Simulation summary

Calculations on CsRbO (R3m) with HSE06 hybrid DFT yield a theoretical Eg (direct) of 2.176 eV.

With HISS, we obtain for Sn2GeSe3 (P3m1) a theoretical Eg (direct) of 0.463 eV and a harmonic mean of the directional hole effective masses of 0.145 m_0.